Calculations on a (100) film of LaVO3 (about 8 Å thick, with Se for the outermost O) with r2SCAN meta-GGA yield a conduction band minimum below the vacuum level of 5.34 eV.
With HSE06@PBE, we obtain for the (0001) surface of ilmenite-type ZnSnO3 in R-3 (14.0 Å film) a conduction band minimum below the vacuum level of 4.54 eV.
Calculations on the (100) surface of Ga2BN2P in Imm2, #44 (4.8 Å thick) with r2SCAN meta-GGA yield a conduction band minimum below the vacuum level of 4.40 eV.
With DFT (PBEsol), we obtain for the (11-20) surface of InBP2 in P3m1, #156 (3.6 Å thick) a conduction band minimum below the vacuum level of 4.32 eV.
With HSEsol, we obtain for the (010) surface of Al4PAsSb2 in Cm, #8 (8.3 Å thick) a conduction band minimum below the vacuum level of 4.11 eV.
With PBEsol+D3, we obtain for a 2D form of TeSe2 a conduction band minimum below the vacuum level of 5.26 eV.
With r²SCAN+D3(BJ)-ATM, we obtain for the (100) surface of AgIn2AsSe2 in I-4m2 (4.3 Å film) a conduction band minimum below the vacuum level of 4.17 eV.
Calculations on the (11-20) surface of Pb4MgS2Se3 in R3m, #160 (6.2 Å thick) with r²SCAN+rVV10 (remark: doubtful: the cells may differ in a second way, such as a distortion that only some of them made, so their differences needn't come from the stated change) yield a conduction band minimum below the vacuum level of 4.03 eV.